First-principles data

formula  space group  system  method  ρv² of the slowest elastic wave at 6% elongation [GPa]  ρv² of the slowest elastic wave at 9% elongation [GPa]
NiAl  Pm-3m  in uniaxial strain normal to (110), lateral lattice held  r2SCAN  20.0  15.0